Simulation summary

At the DFT (PBEsol) level, cubic Pt-Fe compound PtFe₁₅ (Pm3̄m, #221) (ε_[001] = -1%, uniaxial) shows a mean atomic volume of 11.3 Å3/atom. At the r2SCAN meta-GGA level, orthorhombic Fe-Cu-Ni compound FeCuNi₃ (Imm2, #44) shows a total magnetic moment per atom of 0.96 μB/atom. According to DFT (PBEsol), tetragonal cadmium zirconium nitride CdZrN₂ (I4₁/amd, #141) (remark: doubtful: two programs disagree under PBEsol) has a bulk modulus B0 of 183 GPa. At the DFT (PBEsol) level, Ta (Pm-3n) shows a density of states within about 0.2 eV of the Fermi energy of 1.039 states/eV per atom, a G_Hill of 58.97 GPa, an isotropic Young's modulus in the Voigt–Reuss–Hill (VRH) scheme of 161.5 GPa, a c11 of 297.9 GPa, a c12 of 160.8 GPa and a c44 of 53.33 GPa. When Ta (Im-3m) is measured, the shear modulus is 68.9 GPa. When Ta (body-centered cubic, Im-3m) is measured, the Young's modulus is 186 GPa (298 K). According to DFT (PBEsol), orthorhombic palladium monogermanide has a density of states within about 0.2 eV of the Fermi energy of 0.243 states/eV per atom. According to DFT (PBEsol), monoclinic tin copper sulfide Sn₂Cu₅S₇ (C2, #5) (+2.4% (100) biaxial strain, out-of-plane dimension fixed) has a density of states within about 0.4 eV of the Fermi energy of 0.391 states/eV per atom, an energy relative to the unstrained structure of 11.10 meV per atom and a ⟨σ∥⟩ (tension positive) of 3.849 GPa. According to DFT (PBEsol), orthorhombic molybdenum mononitride (MoN) (Pnma, #62) has a density of states within about 0.4 eV of the Fermi energy of 0.418 states/eV per atom. At the r2SCAN+D3(BJ) level, Sr2TeCl2 (P-3m1) (on the lattice of Ca2TeCl2) shows a c33 of 83.37 GPa, a c44 of 40.74 GPa and a Poisson's ratio (Voigt–Reuss–Hill average) of 0.351.